{"compound": "La3AuO6", "space_group": "P2/m", "method": "PBEsol", "electron effective mass [electron masses]": 1.42}
{"compound": "PbClI", "space_group": "Pnma", "method": "optB88-vdW", "electron effective mass [electron masses]": 0.39}
{"compound": "C6H11NS5", "space_group": "P1", "method": "rVV10", "remark": "doubtful", "electron effective mass [electron masses]": 2.88}
{"compound": "BaSrSbI", "space_group": "R3m", "method": "PBEsol", "electron effective mass [electron masses]": 0.37}
{"compound": "NaYPo2", "space_group": "R-3m", "method": "LDA (VWN)", "electron effective mass [electron masses]": 0.43}
{"compound": "LiSb3O8", "space_group": "P2_1/c", "method": "TASK", "electron effective mass [electron masses]": 0.36}
{"compound": "Sr2CN2H2", "space_group": "P-3m1", "method": "r²SCAN", "electron effective mass [electron masses]": 0.87}
{"compound": "moganite (silica)", "space_group": "C2/c", "system": "+3% [100] uniaxial strain, lateral dimensions fixed", "method": "MGGAC", "electron effective mass [electron masses]": 0.51, "experiment": "SiO2 (amorphous): electron mass = 0.5 m_e (film, tunnelling effective mass, thermally grown thin oxide, Fowler-Nordheim tunnelling)"}
{"compound": "C4H10F4GeS2", "space_group": "P21/c", "method": "r2SCAN+rVV10+SOC", "remark": "doubtful", "electron effective mass [electron masses]": 3.28}
{"compound": "Mg2CdHgSeTe3", "space_group": "Pm", "method": "AM05", "electron effective mass [electron masses]": 0.11}
{"compound": "Cs4K2SbP", "space_group": "P-6m2", "system": "uniaxial [0001] strain of +2%", "method": "r²SCAN", "electron effective mass [electron masses]": 0.20}
{"compound": "wurtzite aluminum nitride", "system": "under +4.5% shear between [1-100] and [11-20]", "method": "HSE06", "electron effective mass [electron masses]": 0.30}
{"compound": "lithium borocarbide", "space_group": "P6_3/mmc", "method": "LDA (VWN)", "electron effective mass [electron masses]": 0.18}
{"compound": "cadmium metagermanate", "space_group": "R-3c", "system": "at p = 10 GPa", "method": "PBEsol", "electron effective mass [electron masses]": 0.20}
{"compound": "CsYHgSe3", "space_group": "Cmcm", "system": "+1.5% uniaxial strain along [010], other dimensions held", "method": "TASK", "electron effective mass [electron masses]": 0.39}
{"compound": "Li2Ta2SeTe3", "space_group": "P3m1", "method": "MN15-L", "electron effective mass [electron masses]": 0.44}
{"compound": "A-type lanthanum oxide", "method": "LDA", "remark": "doubtful", "electron effective mass [electron masses]": 1.27}
{"compound": "Mg2LaTaO6", "space_group": "R-3", "system": "+2% uniaxial strain along [11-20]", "method": "HSE06", "electron effective mass [electron masses]": 0.91}
{"compound": "Li2MnGeSe4", "space_group": "I-42m", "method": "HSE06", "remark": "doubtful", "electron effective mass [electron masses]": 0.59}
{"compound": "C15H15N3O2", "space_group": "P-1", "system": "at p = 4 GPa", "method": "r2SCAN+D3(BJ)", "electron effective mass [electron masses]": 1.85}
{"compound": "wurtzite aluminum arsenide", "system": "uniaxial [0001] strain of -1%", "method": "rSCAN", "electron effective mass [electron masses]": 0.31, "experiment": "unstrained AlAs (F-43m): electron mass = 0.35 m_e (density-of-states, approximate)"}
{"compound": "Fe4Sb4Se3S", "space_group": "P1", "system": "at p = 20 GPa", "method": "r²SCAN", "remark": "doubtful", "electron effective mass [electron masses]": 1.56}
{"compound": "MgLaLuO4", "space_group": "Aem2", "method": "AM05", "electron effective mass [electron masses]": 1.28}
{"compound": "C4H8N2O2Se", "space_group": "P-1", "system": "+3% [010] uniaxial strain, lateral dimensions fixed", "method": "LDA", "remark": "doubtful", "electron effective mass [electron masses]": 3.66}